Simulation summary

## CoAg₂NiAl₄ [Pmmm]
HSE06 results
computed band-gap energy: 0.0 eV

## LiMgYAg [I4̄m2], (3,3) superlattice
r²SCAN results
density ρ: 4.340 g cm⁻³
mean nearest-neighbor separation: 3.018 Å
length of lattice vector a: 4.991 Å
lattice parameter c: 21.01 Å
mean interatomic distance between magnesium and its 8 nearest neighbouring atoms: 3.063 Å
mean interatomic distance between lithium and its 8 nearest neighbouring atoms: 3.035 Å

## Sc₂Os₃Co [R3̄m]
MACE-MPA-0 (machine-learned potential) results
bulk modulus K: 220 GPa

## TiCo₂CuAl₂ [Amm2]
r²SCAN results
computed band-gap energy: 0.0 eV

## LaTa₂Sn₂ [I4/mmm]
r²SCAN results
formation energy: -0.3 eV per atom

## BiSeI [P6₃mc]
HSE06+D3(BJ) results
computed band-gap energy: 2.0 eV
expt.: BiSeI (Pnma): optical gap 1.28 eV (optical absorption)

## Sc₂HfIn [P4/mmm]
LDA results
remark: doubtful: it includes the strain energy of another functional's geometry
formation energy: -0.2 eV per atom

## AuCu₂S₂ [I4/mmm]
WC results
DOS within ~0.4 eV of E_F: 0.198 states/eV per atom

## SrCaAg₂AsP [P3m1], (1,1) superlattice
AM05 results
formation energy: -0.8 eV per atom

## Sc₂Cu₄Al₃Ga₃ [P6/mmm], (2,2) superlattice
r²SCAN results
DOS within ~0.4 eV of E_F: 0.286 states/eV per atom

## NaLiB₂C₂ [P3̄m1], (3,3) superlattice
r²SCAN results
formation energy: -0.3 eV per atom

## 4Hb-TaS2 [P63/mmc]
optB86b-vdW results
DOS within ~0.4 eV of E_F: 0.525 states/eV per atom